[HSE06 on r²SCAN geometries] amorphous InGaZnO4 generated with a cooling rate of 270 K/ps, In atom (neighbours O at 2.07, 2.15, 2.15, 2.20, 2.23 and 2.31 Å; nearest metal Ga at 2.99 Å; 4.33 Å from the defect) at interstitial H (charge 0; as H on metal; nearest metals Zn at 1.7 Å, Zn at 1.9 Å, In at 2.7 Å, Ga at 2.9 Å and Ga at 3.1 Å) (remark: a learned potential made the glass; the structure isn't a minimum in HSE06; this method's Ga and In couplings were 30 to 70% too small in two measured radicals; the isotropic part lacks core polarization; this form is never the stable one in HSE06): isotropic ¹¹⁵In hyperfine coupling = -27.2 MHz, principal ¹¹⁵In hyperfine value (smallest in size) = -23.4 MHz, principal ¹¹⁵In hyperfine value (middle in size) = -29.0 MHz, principal ¹¹⁵In hyperfine value (largest in size) = -29.3 MHz
[HSE06-D3(BJ)//r²SCAN+rVV10] clean Si(001)-2×1, calculated in a cell of four dimers, reaction SiH4(g) → SiH3* + H* (dissociative adsorption) at the two atoms of one dimer (bare Si and bare Si), lateral cell area of 1.18 nm² (remark: not checked against measurements): adsorption energy before reaction (negative if bound) = -0.49 eV, reaction energy (from the separated reactants to the product) = -2.28 eV
[PBE0-D3(BJ)] gas-phase reaction Sn(iPr)4 → Sn(iPr)3 + iPr: bond dissociation enthalpy at 298 K = 241.5 kJ/mol, reaction entropy at 298 K and 1 bar = 207 J/(mol K)
[transition-state theory on rev-vdW-DF2//r²SCAN+rVV10] SiOCH, modeled as methylated amorphous SiO2 with 2.8 Si-CH3 and 1.4 OH per nm², reaction [C4H11O3Si]* + Ru(tmm)(CO)3 → [C4H11O3Si]Ru(tmm)(CO)2* + CO (Ru(tmm)(CO)3 = tricarbonyl(trimethylenemethane)ruthenium) at a full inhibitor layer of butyltrihydroxysilane (bound by Si(nBu)(OH)3 → SiC4H11O3* + H*; 2.8 per nm²), surface cell area 1.45 nm², p = 10 Pa (remark: not checked against measurements; one patch of a glass that a learned potential made; the slab may have a lower form; with estimated vibrations): Arrhenius activation energy of desorption of the gaseous product (250 °C) = 0.11 eV, log10 of the rate constant of desorption of the gaseous product in s⁻¹ (250 °C) = 13.0
[HSE06] orthorhombic hafnia (HfO2) (space group #29), C substitutional on O, charge -1, spin 1/2, on the O site with 4 Hf at a mean 2.18 Å, about C1 symmetry, nucleus: Hf with 6 O at 2.04 to 2.28 Å and 1 C at 2.19 Å, 2.19 Å from the atom with the most spin (remark: the electron may be partly the host's own): net spin on the atom (in its Voronoi cell) = 0.058 electrons, net s spin on the atom (in its PAW sphere) = 0.002 electrons, net p spin on the atom (in its PAW sphere) = 0.004 electrons, net d spin on the atom (in its PAW sphere) = 0.053 electrons
[ωB97M-V//ωB97X-D3(BJ)] gaseous Mo(CO)(PMe3)⁻, doublet, anion of: carbonyl(trimethylphosphine)molybdenum (remark: a ground state's spin is unsure; spin-contaminated): electronic energy of the quartet relative to the doublet = 0.10 eV
[rev-vdW-DF2] surface reaction cyclo[C(CHCH)CHCHCHCHCH](ads) → cyclo[C(CHCH)CCHCHCHCH](ads) + H(ads) on Mo(321) (remark: this method missed its lab check): activation barrier from the adsorbed reactant = 0.78 eV
[rev-vdW-DF2] the reaction RuO2* → RuO* + O* on Ru/Si-terminated CsCl-type RuSi(110) (remark: the barrier may be too low, as DFT didn't follow the whole path; the barrier may be far too high, as the path may not begin at the reactant's lowest pose): Ru-O distance in the transition state (breaking bond) = 2.85 Å, magnitude of the transition state's imaginary frequency (rigid slab) = 112 cm-1, net Bader charge on the adsorbate in the transition state = -1.97 e, zero-point correction to the forward barrier = -0.04 eV
[harmonic transition-state theory on optB88-vdW//rev-vdW-DF2] AlH2(N(CH3)3)* → AlH(N(CH3)3)* + H* on W(110) (remark: the same calculation in rev-vdW-DF2 missed its lab check on barriers): log10 of the forward rate constant in s⁻¹ (200 °C) = 12.2, log10 of the forward rate constant in s⁻¹ (300 °C) = 12.4, log10 of the forward rate constant in s⁻¹ (400 °C) = 12.6, log10 of the backward rate constant in s⁻¹ (300 °C, per site at unit coverages) = 10.9
[r²SCAN+rVV10] wurtzite Al0.83Sc0.17N doped with 2.08% La on the cation sites, no applied stress, one quasirandom Al39Sc8LaN48 supercell, single-domain homogeneous reversal by way of the h-BN-type structure: mean travel of the anions relative to the cations = 1.149 Å, effective charge of an anion over its travel = -2.97 e
[PBE0-D3(BJ) on r²SCAN+rVV10 geometries] amorphous HfSiO4, reaction Hf-O + H2 → Hf-H + H-O of one molecule with one Hf-O bond, at one 2.1 Å bond picked for a low transition state, with the attacked Hf bonded to 5 O, and the leaving O to 3 Hf at angles of 97° and 108° to the bond (remark: a learned potential made the glass; the attacked bond doesn't fully break): theoretical gap of the cell at Γ (at the transition state) = 5.95 eV, theoretical gap of the cell at Γ (in the product) = 5.34 eV
[PBEsol ΔSCF on r²SCAN+rVV10 geometries] uncovered (111) face of iridium, surface Ir atom (bonded to H and 9 Ir, and to 2 B of the adsorbate; 0.2 Å above the adsorbate-free surface's top heavy atom) beside reacted B2H6 (split into B2H3 (on Ir) and 3 × H (on Ir)), coverage 0.98 × 10¹⁴ cm⁻² (remark: its lab check passed, but had no case like this; other products may be lower): core-level Ir 4f7/2 binding energy (from the Fermi level, calibrated to one measured line) = 60.76 eV, core-level Ir 4f7/2 binding-energy shift (relative to the substrate's own line) = -0.05 eV